Calculated properties

Compound	System	Method	Remark	Distance from the emptied site to the nearest O (after relaxation) [Å]	Distance from the emptied site to the nearest Hf (after relaxation) [Å]	Distance from the emptied site to the nearest Co (after relaxation) [Å]	Distance from the moved O to the nearest Si (after relaxation) [Å]	Distance from the moved O to the nearest Co (after relaxation) [Å]
shorted HfO2-based FeCAP (Pca21 phase, (001) orientation) with CoSi2(001) electrodes terminated by cobalt	8 cation planes thick, fluorite-type CoSi2 strained to fit the film, abrupt single-domain model, polarization counted from cubic fluorite, polarized from bottom to top, with one O moved from the film's outermost layer into the electrode at the top interface, one per 52 Å², neutral cell	r²SCAN+rVV10	not checked against measurements; the electrode is strained by up to 5.6%	2.34	1.91	1.67	1.69	1.86